* α-cristobalite SiO2(101) with 4.9 single silanols per nm², O atom (in C6H20Hf2N3O3; bonded to H and Hf; accepting an H bond from O) of the adsorbed product of the step Hf-O-H* + Hf(NMe2)4 → Hf-O-Hf(NMe2)3* + HNMe2 (earlier: HfCl4 binds at O-H and loses Cl as HCl, then H2O replaces the grafted group's Cl with OH, releasing HCl (three times)), coverage 0.61 per nm²: PBEsol ΔSCF on r2SCAN+rVV10 geometries (remark: its lab check passed, but had no case like this; the product may have lower forms) core-level O 1s binding energy (from the vacuum level of the adsorbate-free surface, calibrated to one measured line) 537.92 eV, core-level O 1s binding-energy shift (relative to the substrate's own line) -0.03 eV